crystal, system, functional, remark, "E(+6/+4) − EV, with EV of amorphous In2O3 [eV]"
C_O point defect close to the interface of amorphous HfO2 on amorphous In2O3, 2.3 Å into the amorphous In2O3 from interface 1, TASK, one site in one model; the glass itself may hold the carrier; includes a wider rearrangement of the stack; a lower state of another sort isn't counted; an unsure charge correction; the same calculation in HSE06 missed its lab check, 1.74